HfSnO4 (I41/a) was studied in vdW-DF-cx (remark: doubtful: the cell and its end members may not have kept one structure), where its energy of mixing from HfO2 and SnO2 in the P42/nmc structure equals -13.58 meV/atom.